Calculated properties

We ran rev-vdW-DF2 on the dissociation of adsorbed CH₃CH(CH₂)CH₃ into adsorbed CH₃CH(CH)CH₃ and H on the Al/Ni-terminated NiAl(110) surface (remark: this method missed its lab check) and found that its activation energy (E_a) relative to the adsorbed reactant state is 0.74 eV. We ran ωB97M-V//ωB97X-D3(BJ) on gaseous Co(NO) (name: nitrosylcobalt) (remark: a ground state's spin is unsure; spin-contaminated; lacks the spin-orbit correction; a species has a lower electronic state than the one used; not a one-electron transition, so may not be a spectrum's first strong band) and found that its Co 3d character of the orbital vacated on vertical ionization is 100 % and its hole-orbital RMS radius (vertical ionisation) is 0.7 angstrom. We ran DFT-r2SCAN on Ge-substituted ZrO₂ with the tetragonal P42/nmc structure and an Ge cation fraction of 6.25% (fully relaxed, single Zr₃₀Ge₂O₆₄ SQS) (remark: not checked against measurements) and found that its shortest pseudocubic lattice parameter is 5.081 angstrom, its b_pc (a_pc ≤ b_pc ≤ c_pc) is 5.083 angstrom and its longest edge of the pseudocubic cell is 5.231 angstrom. When MeNH2 adsorbed on bare anatase TiO2(101) (0.86 intact molecules per nm²) is calculated with r2SCAN+rVV10, the adsorption energy (negative if bound) is -1.47 eV. We ran r2SCAN+rVV10//rev-vdW-DF2 on CNH₂ adsorbed on the Al/Sc-terminated Al₃Sc(111) surface (remark: the same calculation in rev-vdW-DF2 missed its lab check) and found that its formation energy taking CH₄(g), NH₃(g) and H₂(g) as reference states is 1.79 eV. When V_O + 2F near the interface of a-Al₂O₃ on bixbyite In₂O₃(001) (4.7 Å from interface 1, on the bixbyite In₂O₃ side) is calculated with DFT-HSE06 (remark: one site in one model; not checked against measurements), the total detachment energy of 2 F to free atoms at unchanged charge state 0 is 9.17 eV, the binding energy (positive if bound) relative to 2 free F atoms (Fermi level at the VBM of bixbyite In2O3) is 3.86 eV, the binding energy (positive if bound) relative to 2 free F atoms (Fermi level at mid-gap of bixbyite In2O3) is 6.46 eV and the binding energy (positive if bound) relative to 2 free F atoms (Fermi level at the CBM of bixbyite In2O3) is 9.06 eV. We ran DFT-r2SCAN on Al diffusing interstitially in C (carbon) (space group Fd3̄m) (path: the lowest for long-range travel, charge +3) (remark: this method missed its lab check) and found that its ΔV_m (> 0 if the migration barrier rises under compression) is 1.6 Å3, its slope of migration energy vs. tensile biaxial strain in the (001) plane is -79 meV/%, its lowest (signed) strain coefficient of the migration energy among orientations, under uniaxial tension along [110] is -159 meV/% and its max. dE_m/dε over orientations (uniaxial stress ∥ [110], tensile ε > 0) is 81 meV/%. When the reaction C3H7Cl2OSi* + H* → C3H8Cl2OSi at a full inhibitor layer of trichloro(propyl)silane (bound by Si(nPr)Cl3 + H* → SiC3H7Cl2* + HCl; 2.5 per nm²) on a-HfO₂ (6.7 OH/nm²) (surface cell area 1.19 nm²) is calculated with transition-state theory on ωB97M-V//r2SCAN+rVV10 (remark: r2SCAN+rVV10 missed its lab check on layers' densities and losses; one patch of a glass that a learned potential made; the loss may only thin the layer), the log10 of the site-normalized net reaction rate in s⁻¹ at 150 °C, with competing channels neglected is -13.1, the log10 of the site-normalized net reaction rate in s⁻¹ at 250 °C, with competing channels neglected is -7.0, the log10 of the site-normalized net reaction rate in s⁻¹ at 350 °C, with competing channels neglected is -2.9 and the log10 of the site-normalized net reaction rate in s⁻¹ at 450 °C, with competing channels neglected is 0.1. We ran rev-vdW-DF2 on SiI2 adsorbed on Cu(111) (remark: some starts fell apart, so it may be short-lived) and found that its ΔE_ZPE upon adsorption is 0.02 eV, its total net Bader charge summed over the adsorbate atoms is 0.02 e, its work-function difference between the surface with and without the adsorbate, one adsorbate per 0.9 nm² is -0.09 eV and its highest harmonic wavenumber of the adsorbate is 390 cm⁻¹. We ran LAK on r2SCAN geometries on the 4H polytype of SiC (P6₃mc) in which bismuth occupies 1.56% of the silicon sites (7.6×10²⁰ dopants per cm³) (neutral impurity under periodic boundary conditions, cubic-like (k) site surrounded by 4 C, site-symmetry group 3m, cell held at the undoped r2SCAN lattice, without spin-orbit coupling) (remark: not checked against measurements; another form is close in energy, and other methods may prefer it) and found that its mean energy of the minority-spin Bi s level in the conduction band (above the valence band edge) is 3.07 eV, its bottom of the minority-spin Bi s level in the conduction band (above the valence band edge) is 2.66 eV, its top of the minority-spin Bi s level in the conduction band (above the valence band edge) is 3.30 eV, its filling of the minority-spin Bi s level in the conduction band is 21 % and its share on Bi of the minority-spin Bi s level in the conduction band is 29 %. We ran harmonic transition-state theory on optB88-vdW//rev-vdW-DF2 on surface decomposition of CH₂NH₂* to CH₂NH* + H* on the Si termination of TaSi₂(101̄2) (remark: the same calculation in rev-vdW-DF2 missed its lab check on barriers) and found that its log10 of the forward rate coefficient in s⁻¹ at 200 °C is 1.8, its log10 of the forward rate coefficient in s⁻¹ at 300 °C is 3.8 and its log10 of the forward rate coefficient in s⁻¹ at 400 °C is 5.2. We ran transition-state theory on r2SCAN+rVV10 on the reaction [C4H9S]* + Hf(NMe2)4 → NMe2* + [C4H9S]Hf(NMe2)3 (Hf(NMe2)4 = tetrakis(dimethylamido)hafnium) at a full inhibitor layer of butanethiol (bound by BuSH → C4H9S* + ½ H2; 5.9 per nm²) on clean (110) surface of molybdenum (1.54 nm² supercell, gas pressure 10 Pa) (remark: not checked against measurements; an inhibitor lifts off the surface, over an unknown barrier; from a constrained structure, not a true saddle; with estimated vibrations) and found that its log10 of the prefactor of the reaction from the adsorbed state in s⁻¹ at 250 °C is 9.1 and its decadic logarithm of the rate coefficient in s⁻¹ for reaction out of the adsorbed state at 250 °C is -54.2. We ran r2SCAN+rVV10//rev-vdW-DF2 on the (103) facet of ZrAl₃ (zirconium trialuminide) (space group I4/mmm) (outer planes as cut: Al/Zr/Al/Zr at depths of 0.0/0.4/0.8/1.3 Å, axes: 4.0 × 4.0 × 17.3 Å) (remark: not checked against measurements) and found that its E_vac − E_F is 3.98 eV. Experiment gives ZrAl3 (phase not stated) a work function of 3.31 eV (1400 K, approximate). We ran r2SCAN-D4//ωB97X-D3(BJ) on the gas-phase dissociative electron attachment e⁻ + SnMe3(OSiH3) → SnMe3⁻ + SiH3O (remark: not checked against measurements) and found that its thermochemical onset at 0 K is 2.65 eV. When wurtzite AlN with 8.33% Zn and 8.33% Hf on the cation sublattice ((0001) film, in-plane biaxial strain +1%, a single quasi-random Al₄₀Zn₄Hf₄N₄₈ configuration) is calculated with DFT (LDA) (remark: the same calculation in HSE06 missed its lab check), the computed electronic band gap (counting any defect levels) is 2.47 eV. We ran r2SCAN + T-matrix and Boltzmann transport on Bi incorporated on the Al sublattice in 2H-aluminum nitride (defect charge q = 0, orientation-averaged) (remark: this method missed its lab check) and found that its lattice thermal conductivity at room temperature for a defect concentration of 1 × 10¹⁷ cm⁻³ is 339 W m⁻¹ K⁻¹, its lattice thermal conductivity at room temperature for a defect concentration of 1 × 10¹⁸ cm⁻³ is 316 W m⁻¹ K⁻¹, its lattice heat conductivity for 1 × 10¹⁹ defects per cubic centimeter at room temperature is 237 W m⁻¹ K⁻¹, its phonon thermal conductivity at room temperature and a defect density of 1 × 10²⁰ cm⁻³ is 95.9 W m⁻¹ K⁻¹ and its lattice thermal conductivity κ_L (300 K, 1e21 defects/cm³) is 22.0 W m⁻¹ K⁻¹.